Computed values

PBEsol+D3(BJ) gives orthorhombic BAl2InN3P (#38) (remark: doubtful: it includes the strain energy of another functional's geometry) a heat of formation of -0.73 eV atom⁻¹.
DFT (PBEsol) gives Hg3BeSeTe3 (Pmm2) (remark: without LO-TO splitting) an ω_max(Γ) of 447 cm⁻¹.
rVV10 predicts that Hf3SSe4Te (P3m1) (+0.5% uniaxial strain along [11-20]) has a N(E) within ~0.2 eV of EF of 0.203 states/eV per atom, an E(ε) − E(0) of 0.163 meV per atom and a longitudinal stress in uniaxial tension (+) or compression (−) of 0.479 GPa.
HSE06 hybrid DFT gives rhombohedral Y2TeH4 (#166) a cell volume per atom of 13.6 Å³/atom.